formula	case	method	remark	stable charge state at the VBM of amorphous ZrO₂ [e]	equilibrium defect charge in the n-type limit, EF = EC of amorphous ZrO₂ [e]
interstitial H atom in the vicinity of the a-ZrO₂/a-Al₂O₃ interface	depth of 5.8 Å in amorphous ZrO₂ from interface 2, 1 O neighbor(s) in charge state +1, 2 Zr neighbor(s) in charge state -1	HSE06	one site in one model; shallow levels aren't counted	1	-1